| Compound | Space group | System | Theory | Remark | Result | measured |
|---|---|---|---|---|---|---|
| HfZrTi2O8 | Pmm2, No. 25 | neutral native Zr interstitial, 24-atom simulation cell | PBE | doubtful | total spin moment ms of the cell 0.125 μB; maximum atom-resolved spin moment 0.043 μB | - |
| CdCl2 | R-3m | - | PET-MAD-S 1.6+D3(BJ) (machine-learned potential) | - | E_f -1.42 eV atom⁻¹ | formation enthalpy = -391.5 kJ/mol (298 K) |
| (0 0 1)-oriented LiAlO2 surface | P41212, No. 92 | slab thickness = 6.3 Å | HSE06@PBE | - | calculated band gap 5.52 eV | - |
| TaWCo3Cu | R3m | neutral Ta vacancy, 24-atom cell | PBE | - | DOS within ~0.4 eV of EF 1.245 states/eV per atom | - |
| (0 1 0)-oriented Sc3InAlN5 surface | Imm2, No. 44 | slab thickness = 9.0 Å | PBE | - | VBM depth below vacuum 4.00 eV | - |
| (1 1 0)-oriented zinc-blende HgSe surface | F-43m, No. 216 | slab thickness = 10.9 Å | PBEsol | - | surface formation energy 0.21 J m-2 | - |
| GaAl4PAs4 | R3m, No. 160 | - | PBE | - | E_f -0.48 eV atom⁻¹ | - |
| Ti4TeS3 | P-6m2 | - | SCAN | - | DOS within ~0.4 eV of EF 0.665 states/eV per atom | - |
| (0001)-oriented hexagonal Y2O3 surface | P-3m1, No. 164 | slab thickness = 17.7 Å | WC | - | surface formation energy 0.86 J m-2 | Y2O3 (cubic, Ia-3): mean surface energy = 1.66 J/m² (surface enthalpy) |
| MgSi | P-1, No. 2 | - | r2SCAN | - | atomic volume 18.8 Å³ per atom | - |
| BaSrCd4P4 | C2/m | neutral Ba interstitial, 30-atom cell | r2SCAN | - | calculated largest energy gap near the Fermi level 1.114 eV; calculated HOMO-LUMO gap 0.000 eV | - |
| (1 0 0)-oriented orthorhombic PtSi surface | - | slab thickness = 5.6 Å | LDA | doubtful: it includes the strain energy of another functional's geometry | surface formation energy 1.85 J m-2 | - |
| Sn5SiGe6 | P31m, No. 157 | neutral Ge vacancy defect (site 1 of 3), 36-atom simulation cell | PBE | - | average nearest-neighbor outward relaxation at the defect site -0.234 angstrom; maximum atomic displacement in the host lattice 0.394 angstrom | - |
| (1 0 0)-oriented C54 TiGe2 surface | - | slab thickness = 5.0 Å | rev-vdW-DF2 | doubtful: it includes the strain energy of another functional's geometry | surface formation energy 1.65 J m-2 | - |
| (0 0 1)-oriented monoclinic Ag2Te surface | - | slab thickness = 15.2 Å | PBEsol | - | E_vac − EF 4.19 eV | - |
| SnHfGe2 | R3m | As substituting for Ge (next to 3 Hf and 1 Sn), 25% As | r2SCAN | - | DOS within ~0.4 eV of EF 0.348 states/eV per atom | - |
| (0 0 1)-oriented CdAs surface | Pbca, No. 61 | slab thickness = 8.2 Å | PBE+D4 | doubtful: it includes the strain energy of another functional's geometry | surface formation energy 0.56 J m-2 | - |
| ordered MoSe0.5Te1.5 | P3m1, No. 156 | at a (0001) biaxial strain of +1.5% | rev-vdW-DF2 | - | a 3.528 angstrom; unit-cell edge length c 13.69 angstrom | - |
| half-Heusler ZrCoSb | F-43m, No. 216 | substitutional Sn on the Sb site, 1 of 8 replaced | PBE | - | calculated largest energy gap near the Fermi level 0.981 eV; calculated HOMO-LUMO gap 0.000 eV | - |
| ordered Mo0.5W0.5O3 | P4mm, No. 99 | - | HSE03 | - | calculated largest energy gap near the Fermi level 0.957 eV; calculated HOMO-LUMO gap 0.957 eV | - |
| Hf4WC5 | R-3m | neutral Hf vacancy (site 2 of 2), 30-atom cell, from the pure elements | PBEsol | - | energy of formation 9.52 eV | - |
| TiSi2O6 | C2 | - | GW (G0W0 from PBE) | - | calculated band gap 7.22 eV | - |
| Rb2PbCl6 | Fm-3m, No. 225 | neutral Rb vacancy defect, 36-atom simulation cell | r2SCAN | doubtful | total spin moment ms of the cell 0.997 μB | - |
| ZnSn3O4 | I4mm | sheet, 2 layers | LDA | - | conduction-band effective mass 0.83 m₀ | - |
| tetragonal CsO2 | I4/mmm | Rb substituting for Cs, 1 in 8 | PBE | - | a 4.432 angstrom; unit-cell edge length c 7.309 angstrom; average bond length at the dopant site (10 nearest neighbors) 3.087 angstrom; volumetric strain based on volume per atom -1.933 % | - |
| Sb2Se2Te | R3m, No. 160 | free-standing 2D crystal, number of layers: 3 | HSE06@PBE | doubtful | EA 5.17 eV | - |
| YSc3In2P6 | C2/m | - | PBEsol | - | atomic volume 19.8 Å³ per atom | - |
| HfN | P63/mmc, No. 194 | - | PBEsol | - | E_f -1.92 eV atom⁻¹ | HfN (cubic, Fm-3m): formation enthalpy = -369 kJ/mol (298 K) |
| (0 0 1)-oriented columbite-type SnO2 surface | - | slab thickness = 5.3 Å | SevenNet-0 (machine-learned potential) | - | surface formation energy 1.21 J m-2 | - |
| (1 0 0)-oriented GeSi5 surface | I-4m2, No. 119 | slab thickness 5.8 Å, H-passivated | WC | doubtful: it includes the strain energy of another functional's geometry | surface formation energy with respect to the bulk and H2 molecules 0.194 J m-2 | - |
| Ag3In | - | (10-10)-cut slab, ~8 Å thick, outermost In replaced by Sn | PBEsol | - | E_vac − EF 4.21 eV | - |
| TaMoSe4 | Cm, No. 8 | - | MS2 | - | calculated band gap 0.00 eV | - |